First-principles data

Within rVV10, C16H22O8 (P-1) (at 2 GPa) (remark: doubtful) is found to have an effective mass of electrons of 6.90 mₑ.

Within vdW-DF-cx, Mg1 S1 Se1 Zn1 (P2/m) (at 6 GPa) is found to have an electronic density of states near the Fermi level (within about 0.2 eV) of 0.169 states/eV per atom.